Computed values

Calculations on an In atom (bonded to 5 O; to 6 O without the defect; 2.45 Å from the defect) at an O vacancy (charge +2; the missing O was bonded to 1 In, 1 Ga and 2 Zn; nearest metals Zn at 2.4 Å, In at 2.5 Å, Zn at 2.7 Å, Zn at 2.9 Å and Ga at 3.0 Å) in In-Ga-Zn oxide (amorphous, 1:1:2 metal atomic ratio) with LAK on r²SCAN geometries (remark: such values missed their lab check, which had only other elements; a learned potential made the glass; includes a lasting rearrangement of the glass; the sign means little, as η is near 1) yield a ¹¹⁵In nuclear quadrupole coupling constant (C_Q) of -265 MHz. With ωB97M-V//ωB97X-D3(BJ), we obtain for gaseous IrHF (name: fluorohydridoiridium) (remark: a ground state's spin is unsure; not a one-electron transition, so may not be a spectrum's first strong band) an anion relaxation energy (E_relaxed − E_neutral geometry) of -0.82 eV. Calculations on the etch step *Al + *Br → AlBr(g) (the Al is an adatom, and takes Br from the terrace) on NiAl(110) surface carrying 1.1 Br atoms per nm² on its terrace (surface unit cell of 0.92 nm²) with r²SCAN+rVV10 (remark: not checked against measurements; a higher saddle may lie on the way) yield an Ea of 0.14 eV, a reverse barrier from the adsorbed products of 1.14 eV and an overall energy barrier, desorption included (largest energy rise from any state to any later state) of 2.88 eV. With LAK with a full core hole on r²SCAN geometries, we obtain for an O atom (neighbours Zn at 1.97 Å (which has 4 O), Zn at 2.08 Å (5 O), In at 2.12 Å (5 O), In at 2.21 Å (6 O)) in In-Ga-Zn oxide (amorphous, 4:1:1 metal atomic ratio) (quenched sample no. 4, free of defects, convolved with a 1 eV broadening function, energies calibrated on the observed peak of ZnO) (remark: not checked against measurements; a learned potential made the glass) an O K-edge XANES peak height (absolute cross section, peak 1 of 2) of 1.00 Mb and an O K-edge absorption cross section at the 2nd of 2 peaks of 1.00 Mb. Calculations on the vapor-phase elimination of atomic F from HfF4(PH3) to give HfF3(PH3) with ωB97M-V//ωB97X-D3(BJ) (remark: not checked against measurements) yield a BDE at 0 K of 7.00 eV. With HSE06 hybrid DFT, we obtain for the As_O defect in beta-gallium(III) oxide (O site with 4 Ga ligands, mean bond length 2.01 Å, net spin moment 0 μB when the charge is +3 and 1 μB when it is +2, metastable geometry at charge +2) (remark: it has rearranged away from the named sites; one charge is never the lowest (negative U); from an extrapolated curve; such barriers missed their lab check, and real ones can be far lower) a classical electron capture barrier at charge +3 from the configuration coordinate diagram of 0.14 eV and a Marcus electron-capture barrier, q = +3 of 0.15 eV. With r²SCAN+rVV10, we obtain for a single Ru adatom on W(110) under 1.5% of biaxial compression a shortest distance to an W atom at the most stable adsorption site of 2.40 Å, a Δz from the clean surface's topmost atom, at the most stable binding site of 1.82 Å, an atoms-in-molecules (AIM) charge at the lowest-energy site of -0.62 e and a magnitude of the adatom's Hirshfeld magnetic moment (spin only) at the lowest-energy site of 0.00 μ_B. With r²SCAN on HSE06 geometries, we obtain for the O_N-B_Si associate in β-silicon nitride (charge -1, spin 1/2, on the N site with 3 Si at a mean 1.74 Å, about C1 symmetry, nucleus: N with 1 B at 1.54 Å and 2 Si at 1.70 to 1.71 Å, 1.54 Å from the atom with the most spin) (remark: this charge is never the stable one; in a test radical the isotropic part was over 25% off the all-electron value) an isotropic ¹⁴N hfcc of 18.2 MHz and a ¹⁴N anisotropic hyperfine constant b (A∥ = a + 2b) of 1.89 MHz. Calculations on the reaction H2O(g) → OH* + H* (dissociative adsorption; OH goes to the Si atom and H to the C atom) at an atom of a step's edge and a top atom bonded to it (bare C and bare Si) on stepped 4H-SiC(0001) surface with bilayer steps, H-terminated except at the reaction site (surface cell area 2.62 nm²) with HSE06-D3(BJ)//r²SCAN+rVV10 (remark: not checked against measurements) yield a pre-reaction adsorption energy, negative when bound of -1.29 eV and an overall reaction energy, from the separated reactants to the product of -3.96 eV. With r2SCAN meta-GGA, we obtain for a Zn atom (bonded to 4 O; 3.08 Å from the defect) at an O vacancy holding one H (charge -1; as H on metal; the missing O was bonded to 1 In, 1 Ga and 1 Zn; nearest metals Ga at 1.4 Å, In at 1.8 Å, Zn at 2.2 Å, In at 3.2 Å and Zn at 3.3 Å) in In-Ga-Zn oxide (amorphous, 4:2:3 metal atomic ratio) (remark: not checked against measurements; a learned potential made the glass; it may ionize in a larger cell; metals trap two of the electrons, and in HSE06 such forms are almost never as stable as charge +1; without the cell's charged background, about 0.2 eV higher per unit of positive charge; with the core hole its sign may differ) a Zn 1s binding energy shift without final-state effects, relative to the Zn average in the defect-free film of 0.41 eV and a defect-induced initial-state shift in the Zn 1s binding energy of the same atom of 0.05 eV. Calculations on the Va_N-Va_Ga associate in α-gallium(III) nitride (charge -1, spin 1/2, about C1 symmetry, nucleus: Ga with 4 N at 1.92 to 1.96 Å, 1.92 Å from the atom with the most spin, the lower in isotropic coupling's size of 2 such) with DD-PBE0 on HSE06 geometries yield a ⁶⁹Ga quadrupolar coupling constant CQ of 13.8 MHz and a N↑ − N↓ in the atom's Voronoi cell of -0.005 electrons. With HSE06 hybrid DFT, we obtain for Ti on C's site in C (Fd-3m) (charge -1, spin 1/2, about D2d symmetry, nucleus: Ti with 12 C at 1.85 to 2.58 Å, part of the defect and with the most spin) (remark: not checked against measurements) a ⁴⁷Ti quadrupolar coupling constant of 26.2 MHz and a quadrupole asymmetry parameter of 0.00. Calculations on the reaction W(CO)6 → W(CO)5* + CO* (dissociative adsorption) on bare Ru(0001) surface (surface cell area 1.01 nm²) with r²SCAN+rVV10 yield a zero-point correction to the activation barrier (from an intermediate) of -0.01 eV, a ZPE correction to the transition state energy, referenced to the separated reactants of -0.09 eV, a zero-point correction to E_ads before reaction of -0.07 eV and a change in the product's energy relative to the separated reactants on including ZPE of -0.09 eV. Calculations on a freestanding 1.06 nm (110) film of AlIr (Pm-3m) (5 atomic planes, ordered array of 7.9 O adatoms per nm² on the upper surface, at 300 K, current flow in the [001] direction) with RPBE on rescaled r²SCAN geometries (remark: not checked against measurements) yield a Sharvin conductance per unit width of 10.1 G₀/nm, a ballistic conductance per unit cross-sectional area of 0.727 ×10¹⁵ S/m², a per-area ballistic conductance ratio (G/A)/(G/A)_bulk of 2.11, an electrical conductivity normalized to the bulk value for the same constant relaxation time of 2.08 and a ballistic conductance normalized to the clean-film value in the same crystallographic direction of 0.936. With r2SCAN meta-GGA, we obtain for monoclinic (P21/c) Hf0.5Zr0.5O2 with uncompensated vacancies on 3.12% of the O sites (stress-free, one quasi-random Hf16Zr16O62 cell) (remark: not checked against measurements) an energy above the polar orthorhombic phase (Pca2_1) of -44.8 meV per formula unit. Calculations on Al(N(CH3)2)Cl on the Al/Sc-terminated Al3Sc(111) surface with rev-vdW-DF2 yield a shortest bond from adsorbate Al to surface Al of 2.67 Å, a smallest bond length between Al of the adsorbate and Sc of the surface of 2.85 Å, a smallest bond length between N of the adsorbate and Sc of the surface of 2.35 Å, an adsorbate Al–N bond length of 1.90 Å, an adsorbate C–N bond length of 1.48 Å and an adsorbate Al–Cl bond length of 2.13 Å.